{"compound": "the gas-phase dissociative ionization e⁻ + Ni(MeCp)F → NiF + MeCp⁺ + 2 e⁻", "method": "r2SCAN-D4//ωB97X-D3(BJ)", "remark": "not checked against measurements; an electronic state is unsure; a ground state's spin is unsure", "thermochemical threshold energy at 0 K [eV]": 11.68}
{"compound": "adsorbate-free Ir(111)", "system": "C atom (in C2H6B; bonded to 3 H and B) of reacted BMe3 (split into C2H6B (on Ir) and CH3 (on Ir)), adsorption density 0.98 nm⁻²", "method": "PBEsol ΔSCF on r2SCAN+rVV10 geometries", "remark": "its lab check passed, but had no case like this; other products may be lower", "core-level C 1s binding energy (from the Fermi level, calibrated to one measured line) [eV]": 282.96}